Simulation summary

Within r²SCAN, an O atom (bonded to 1 Ga and 3 Zn; 2.95 Å from the defect) at an O vacancy holding one H (charge +1; as H on metal; the missing O was bonded to 1 In, 1 Ga and 2 Zn; nearest metals Zn at 1.6 Å, In at 2.2 Å, Zn at 2.6 Å, Ga at 3.1 Å and In at 3.4 Å) in amorphous InGaZnO4 (cooled at 270 K/ps) (remark: not checked against measurements; a learned potential made the glass; includes a lasting rearrangement of the glass; without the cell's charged background, about 0.2 eV higher per unit of positive charge; with the core hole its sign may differ) is found to have an O 1s binding energy shift without final-state effects, relative to the O average in the defect-free film of 0.27 eV and an initial-state chemical shift of the O 1s XPS binding energy from the same atom's defect-free value of 0.04 eV.